Q: What does RPBE//rev-vdW-DF2 give for WF₆* + AlH₂* → WF₅* + AlH₂F* on W(110) (remark: an adsorbed state has a lower form, perhaps behind a barrier; the path may rise further; only an estimate, as no saddle converged)?
A: The ΔE‡ from the separately adsorbed reactants is 0.49 eV.

Q: What does DD-PBE0 on HSE06 geometries give for the germanium–gallium complex (Ge(Zr)–Ga(Zr)) in monoclinic zirconium dioxide in P2₁/c, No. 14 (charge 0, spin 1/2, about C1 symmetry, nucleus: Ge with 6 O at 1.87 to 2.00 Å, part of the defect, 1.88 Å from the atom with the most spin) (remark: a lower, rearranged state exists)?
A: The e²qQ/h of ⁷³Ge is -11.5 MHz and the spin density integrated over the atom's Voronoi cell is -0.008 electrons.

Q: What does HSE06 ΔSCF on r²SCAN geometries give for an O atom (of a hydroxyl; neighbours Ga at 1.93 Å (which has 4 O), Ga at 2.15 Å (6 O); H at 0.966 Å; 0.97 Å from the defect) at interstitial H (charge -1; as a hydroxyl; nearest metals Ga at 2.5 Å, Ga at 2.7 Å, Ga at 3.1 Å, Ga at 3.3 Å and Ga at 3.3 Å) in non-crystalline Ga-Zn oxide of metal composition Ga:Zn = 2:1 (remark: a learned potential made the glass; metals trap two of the electrons; includes a lasting rearrangement of the glass; without the cell's charged background, about 0.2 eV higher per unit of positive charge)?
A: The core-electron binding energy shift ΔCEBE of O 1s from the O mean in the defect-free film is 0.92 eV.

Task: estimate the transition-state theory on r²SCAN+rVV10 result for the reaction CH3* + H* → CH4(g) (recombinative desorption) at two bonded surface atoms (Ga-CH3 and N-H) on otherwise clean GaN(101̄0) containing one Mg in the nearest equivalent top site not bonded to the site (1.32 nm² supercell) (remark: this method missed its lab check on barriers).
Answer: log10 k (k in s⁻¹) at 700 °C 2.0, log10 k (k in s⁻¹) at 900 °C 3.9 and log10 k (k in s⁻¹) at 1100 °C 5.3

Task: estimate the DFT (LDA) result for a bilayer of SnSSe (Se-Sn-S from the bottom) on PtSe₂ in AbC AcB stacking (site order bottom to top, uppercase = anion, coherently strained layers) (remark: not checked against measurements; rough, as the gap is nearly or fully closed).
Answer: interlayer separation measured between the facing planes of atoms 2.728 Å, electrostatic potential jump from the vacuum below to the vacuum above -9.0 mV, wavenumber of the rigid-layer shear mode 19.8 1/cm and interlayer breathing frequency ωLB in the rigid-layer model 26.7 1/cm

Task: estimate the r²SCAN+rVV10 result for a surface Al atom (bonded to 3 N, and to Cl of the adsorbate; level with the adsorbate-free surface's top heavy atom; one of 2 alike) beside the adsorbed product of the step Si2Cl6 → SiCl3* + SiCl3* (SiCl3 = trichlorosilyl) on clean AlN(101̄0) surface (coverage = 1.08/nm2) (remark: the product may have lower forms).
Answer: shortest Al-N bond distance 1.79 Å, max. Al-N bond distance 1.87 Å and bond length between surface Al and adsorbate Cl 2.34 Å

Task: estimate the optB88-vdW//rev-vdW-DF2 result for the reaction AlH2(CH3)* → AlH2* + CH3* on Al/Cu-terminated θ-CuAl2(101) (remark: the same calculation in rev-vdW-DF2 missed its lab check).
Answer: activation barrier relative to the adsorbed reactant 0.57 eV and transition-state energy relative to the gas-phase reactant -1.02 eV

Task: estimate the HISS result for a •N≡Si2Ga dangling bond with an added F, near the interface of Si₃N₄ on polar-face Al₀.₂₅Ga₀.₇₅N (1.1 Å into the a-Si₃N₄ layer from interface 1 with the (0001) metal face of Al₀.₂₅Ga₀.₇₅N) (remark: one site in one model; a lower structure may be missing; the passivant doesn't stay bonded at the defect; the defect moves or rebonds away from this site; the same calculation in HSE06 missed its lab check).
Answer: thermodynamic charge transition level ε(-1/-2) referenced to the Al₀.₂₅Ga₀.₇₅N valence band maximum 2.86 eV

Task: estimate the r²SCAN ΔSCF on r²SCAN+rVV10 geometries result for a C atom (in C8H17N2Ni; bonded to 3 H and C; 3.1 Å above the adsorbate-free surface's top heavy atom; one of 4 alike) of the adsorbed product of the step O-H* + Ni(iPr-amd)2 → O-Ni(iPr-amd)* + HiPr-amd (iPr-amd = N,N'-diisopropylacetamidinato) on silanol-terminated SiO₂ (α-cristobalite, (101) face) with 4.9 single ≡Si–OH sites per nm² (coverage = 0.61/nm2) (remark: its lab check passed, but had no case like this; the product may have lower forms).
Answer: C 1s core-level binding energy (CLBE, from the surface's pre-adsorption vacuum level, aligned to one measured peak) 290.74 eV

Task: estimate the ωB97M-V/SMD//B3LYP-D4 with no outer waters result for [Cd(HSO₄)(H₂O)₅]+ in aqueous media (octahedral, singlet, ligand bound by 1 sulfuryl O, protonated at sulfuryl O; ligand, in any protonation state: sulfate).
Answer: highest occupied molecular orbital (HOMO) energy -10.701 eV, lowest virtual orbital energy εL (possibly a diffuse state) 0.212 eV, implicit solvation energy -523.0 kJ mol⁻¹ and μ (center-of-mass origin) 26.51 D

Q: What does DFT-r2SCAN give for diffusion of the interstitial B along the (113) twin boundary in C54 TiSi2 (with a the shortest axis and c the longest) (remark: not checked against measurements)?
A: The defect formation energy at the boundary minus that of the same defect in bulk TiSi₂ is -0.74 eV.

Task: estimate the r²SCAN molecular dynamics result for one impact of a neutral 5 eV H atom on bare amorphous InGaZnO₄ (normal impact, aimed 0.1 Å from the top In atom, perpendicular distances of the path 1.69 Å to O level with the top and 0.10 Å to In 1.2 Å below the top, slab temperature 0 K, depth zero at the host's highest atom, positive into the slab, negative above) (remark: one trajectory, not a mean; a learned potential made the glass).
Answer: net potential-energy increase ΔEp after 12.4 fs -0.10 eV, net potential-energy increase ΔEp after 14.5 fs -0.06 eV, net potential-energy increase ΔEp after 16.6 fs 0.03 eV and net potential-energy increase ΔEp after 57.9 fs 0.16 eV